Calculated properties

- Cs4HgP2 (R-3m): DFT (PBEsol) heat of formation -0.38 eV/atom
- S2SeSn4Te (Cmmm): DFT (PBE) heat of formation -0.34 eV/atom
- BaCFeO2 (P4/mmm): DFT (PBE) heat of formation -0.70 eV/atom
- Pb3Se2Te (I4/mmm): r2SCAN meta-GGA (remark: doubtful: it includes the strain energy of another functional's geometry) heat of formation -0.59 eV/atom
- barium hexafluorosilicate (P2/m): DFT (PBE) heat of formation -2.67 eV/atom [measured: BaSiF6 (R-3m): formation enthalpy -3.749 eV/atom (298 K)]
- CdCl6PbRb2 (P4/mmm): SevenNet-l3i5 (machine-learned potential) heat of formation -1.49 eV/atom
- Ag3In (P-6m2): DFT (PBEsol) heat of formation 0.03 eV/atom
- B3Ga3N4Sb2 (P3m1): PBE+rVV10L (remark: doubtful: it includes the strain energy of another functional's geometry) heat of formation 0.39 eV/atom
- AgCu5Al2 (Amm2): RPBE (remark: doubtful: it includes the strain energy of another functional's geometry) heat of formation -0.11 eV/atom
- cobalt(III) phosphate (P3121): DFT (PBE) heat of formation -1.59 eV/atom
- diniobium carbide (Fd-3m): PET-OMAD-S (machine-learned potential) heat of formation -0.49 eV/atom [measured: Nb2C (α, orthorhombic): formation enthalpy -191.5 kJ/mol, or -0.6616 eV/atom]
- dihafnium nitride (P42/mnm): LAK (remark: doubtful: it includes the strain energy of another functional's geometry) heat of formation -1.28 eV/atom